Simulation summary

Ca3Pd7Cu2 in R-3m / DFT-r2SCAN / C_abs/V of a small sphere in water (400–700 nm) 19 μm²/μm³ / C_abs/V of a small sphere in water (700–1350 nm) 4.2 μm²/μm³
CoPdPt2 in P4/mmm / DFT-r2SCAN / bulk modulus B 227 GPa